{"formula": "arsenic-vacancy–hydrogen complex near the interface of Al2O3-capped cation-terminated In0.5Ga0.5As(001)", "case": "2.0 Å into the In0.5Ga0.5As from interface 1, the upper cation-terminated (001) face of In0.5Ga0.5As against Al2O3", "xc": "HSE06 hybrid DFT", "remark": "one site in one model; the passivant doesn't stay bonded at the defect; includes a wider rearrangement of the stack; its depth differs with its charge; this method missed its lab check", "energy of the +2/0 transition level relative to the valence-band edge of In0.5Ga0.5As [eV]": 0.23}
{"formula": "near-interface H interstitial at coherently strained In0.5Ga0.5As on InP(001)", "case": "3.1 Å into the In0.5Ga0.5As from interface 1, bonded to 1 As at charge +1, bonded to 1 Ga at charge -1", "xc": "HISS", "remark": "one site in one model; one charge is only metastable; the same calculation in HSE06 missed its lab check", "energy of the +1/0 transition level relative to the valence-band edge of In0.5Ga0.5As [eV]": 1.29, "energy of the +1/-1 transition level relative to the valence-band edge of In0.5Ga0.5As [eV]": 0.95}